DFT results

## Ca2Ta3NbRu6 (I4mm)
PBEsol results
bulk elastic modulus: 152 GPa

## CaBiTeSeBr (No. 12)
PET-OMat-S+D3(BJ) (machine-learned potential) results
bulk elastic modulus: 24 GPa